Simulation summary

gaseous HO2⁻, singlet, anion of: hydroperoxyl radical | ωB97X-D3(BJ) | Hirshfeld charge of the OH group: -0.30 e | Hirshfeld net atomic charge of the O with no bonded H neighbors: -0.70 e
gaseous HONO⁺, doublet, cation of: nitrous acid | ωB97X-D3(BJ) | Hirshfeld charge of the OH group: 0.40 e | Hirshfeld atomic charge of N: 0.37 e | Hirshfeld net atomic charge of the O with no bonded H neighbors: 0.23 e | Hirshfeld spin population on the OH group: 0.18 | Hirshfeld spin population on the N atom: 0.38 | spin population from Hirshfeld analysis on the oxygen atom carrying no hydrogen: 0.44